r²SCAN predicts that Rb2AgF3 (C2/c) has an effective mass of holes in the c direction of 2.8 mₑ.
r²SCAN predicts that Cu2 Hf1 Se2 Te1 (C2/m, No. 12) has a b-axis hole effective mass of 0.25 mₑ, a hole effective mass along [100] of 2.0 mₑ and a hole effective mass perpendicular to the ab plane of 2.3 mₑ.
r2SCAN+rVV10 predicts that Ba2 S1 Se1 (R3m, No. 160) has a valence-band hole effective mass within the ab plane of 1.6 mₑ and an effective mass of holes in the c direction of 0.36 mₑ.
r²SCAN predicts that aluminium trifluoride (Cmmm, No. 65) has an effective mass of holes in the c direction of 2.0 mₑ, a b-axis hole effective mass of 4.5 mₑ and a hole effective mass along [100] of 21 mₑ.
r²SCAN predicts that Ac1 F6 H2 (C2/m, No. 12) has a b-axis hole effective mass of 1.4 mₑ, a hole band mass in a direction inclined at 5° to [001] of 5.8 mₑ and a hole eff. mass (5° from bc-plane normal) of 12 mₑ.
r²SCAN gives B1 Bi1 O9 Se3 (P2<sub>1</sub>/c, No. 14) a b-axis hole effective mass of 1.7 mₑ, a m<sub>h</sub> at 6° to [100] of 1.8 mₑ and a m* of holes at 6° from the normal to (001) of 11 mₑ.
r2SCAN+rVV10 predicts that Al(OH)<sub>2</sub>I·2H<sub>2</sub>O (C2/c, No. 15) has a b-axis hole effective mass of 7.6 mₑ, an effective mass of holes in the c direction of 8.9 mₑ and an effective hole mass m<sub>h</sub> along the reciprocal axis a* of 18 mₑ.
r2SCAN+rVV10 gives C<sub>4</sub>H<sub>3</sub>NO<sub>4</sub>S<sub>4</sub> (P2<sub>1</sub>/c, No. 14) a m<sub>h</sub>* at 18° from [10−1] of 1.9 mₑ, a m<sub>h</sub>* at 12° from [101] of 2.5 mₑ and a b-axis hole effective mass of 31 mₑ.
r2SCAN+U gives Br5 Na1 U1 (C2/c, No. 15) a hole eff. mass (11° from bc-plane normal) of 41 mₑ.
r2SCAN+rVV10 gives C<sub>10</sub>H<sub>10</sub>ClN<sub>3</sub>O<sub>2</sub>S (Cc, No. 9) a m<sub>h</sub> at 4° to [100] of 3.3 mₑ, a m* of holes at 4° from the normal to (001) of 9.3 mₑ and a b-axis hole effective mass of 11 mₑ.
r²SCAN gives Ag1 Pu1 S4 Sc1 (Imma, No. 74) a b-axis hole effective mass of 0.73 mₑ, an effective mass of holes in the c direction of 2.2 mₑ and a hole effective mass along [100] of 4.6 mₑ.
r2SCAN+rVV10 predicts that Rb4H2IBr (P2/m) has a b-axis hole effective mass of 5.5 mₑ and a m<sub>h</sub>* at 7° from [10−1] of 24 mₑ.